{"formula": "smirnite (Bi2O5Te)", "xc": "r2SCAN+rVV10", "magnetic moment per atom [μB/atom]": 0.0}
{"formula": "CdSe", "sg": "P4_2/mnm, tetragonal", "case": "temperature: 300", "xc": "Boltzmann equation in PET-MAD, on a structure that the potential relaxed and DFT didn't", "coherence (tunnelling) conductivity normalised to total κ_L at room temperature (BTE, MLIP force constants) [%]": 3.29, "four-phonon scattering rate normalized to the total rate for heat-carrying phonons at room temperature (BTE with MLP force constants) [%]": 28.5, "MFP below which phonons contribute 50% of κ_lat at room temperature (ML potential, BTE) [nm]": 36.8, "MLIP lattice thermal conductivity in the a direction at room temperature from the phonon BTE [W/(m·K)]": 2.17, "lattice contribution to the thermal conductivity along b at room temperature (Boltzmann transport, ML interatomic potential) [W/(m·K)]": 2.17, "c-axis phonon thermal conductivity κ_ph at room temperature (Boltzmann transport equation, MLFF) [W/(m·K)]": 2.94, "experiment": "CdSe (hexagonal, P63mc): thermal conductivity = 6.9 W/(m K) (single crystal, along c); CdSe (hexagonal, point group 6mm, P63mc): thermal conductivity = 6.2 W/(m K) (single crystal, in the basal plane, 293 K)"}
{"formula": "Sr15LaBi12Br4", "sg": "Im-3m", "xc": "r2SCAN+rVV10, for the best-conducting or the mean polarisation", "first plasmon energy E_p (best-conducting or mean polarisation) [eV]": 1.52}
{"formula": "FeW2V2B4", "sg": "C2/m, monoclinic", "xc": "DFT (r2SCAN)", "rigidity modulus [GPa]": 213, "Young's modulus [GPa]": 517}